First-principles data

Task: estimate the PET-MAD-S 1.6 (machine-learned potential) result for Ti2MoAl3 (Cmmm) (remark: without LO-TO splitting).
Answer: maximum zone-center phonon frequency (no LO-TO splitting) 336 cm^-1

Q: What does HSE give for delta′-niobium nitride (-0.8% [0001] uniaxial strain)?
A: The computed bandgap energy is 0.0 eV.
In experiments on unstrained NbN (phase not stated), the band gap is 0 eV (a metal, no gap).